Simulation summary

According to PBE+D3(BJ), a sheet of NbS2 (P63mc) (2 layers) has an avg. NN distance rNN of 2.468 Å, a thickness t measured between outermost atomic centres of 8.982 Å and an average layer spacing d_avg of 5.872 Å.
According to GLLB-SC, a 2D form of 1T-hafnium(IV) selenide (3L) has a direction-averaged hole mass mh (harmonic mean) of 0.221 m0.
At the PET-MAD-S 1.6 (machine-learned potential) level, In2Al2AsPSb2 (Pm, No. 6) shows a formation energy from the elements of -0.3 eV/atom.
According to r2SCAN, zirconium(IV) telluride (P-3m1, No. 164) has an electronic DOS in a window of about ±0.2 eV centered on the Fermi energy of 0.274 states/eV per atom and a Fermi velocity averaged over the Fermi surface of 5.133 10⁵ m/s.